| Compound | Space group | Functional | Remark | Maximum zone-center phonon frequency (no LO-TO splitting) [cm^-1] |
|---|---|---|---|---|
| La5NiPb3 | P63/mcm | r2SCAN meta-GGA | has imaginary modes; without LO-TO splitting | 121 |